At the CCSD(T)//ωB97X-D3(BJ) level, the gas-phase dissociative electron attachment e⁻ + SnH2F2 → SnHF2 + H⁻ (remark: not checked against measurements) shows a thermochemical threshold energy at 0 K of 2.42 eV. At the optB88-vdW//rev-vdW-DF2 level, the reaction 2 Ru(EtCp)2(g) + 3 SiH2Cl2(g) → Ru2Si3(s) + 4 cyclo[C(CHCH3)CHCHCHCH](g) + 2 H2(g) + 6 HCl(g) (remark: this method missed its lab check, putting depositions too far uphill) shows an electronic reaction energy of 6.46 eV, a reaction free energy with each gas at 1 bar (200 °C) of 0.87 eV, a reaction free energy with each gas at 1 bar (300 °C) of -0.15 eV and a reaction free energy with each gas at 1 bar (400 °C) of -1.17 eV. At the DD-PBE0 on HSE06 geometries level, a complex of a Fe-on-Ga substitution and a N-site vacancy in GaN (charge 0, spin 2, about Cs symmetry, nucleus: Ga with 4 N at 1.92 to 1.96 Å, 3.16 Å from the atom with the most spin, mean of 4 alike) (remark: the isotropic part lacks core polarization) shows an isotropic ⁶⁹Ga hyperfine coupling a of 10.0 MHz and an axial ⁶⁹Ga hyperfine coupling b (A∥ = a + 2b) of 0.89 MHz. According to PBE0-D3(BJ)//ωB97X-D3(BJ), the gas-phase dissociative electron attachment e⁻ + C6H5Br → Ph⁻ + Br (parent molecule: bromobenzene) (remark: not checked against measurements) has a thermochemical threshold energy at 0 K of 2.57 eV.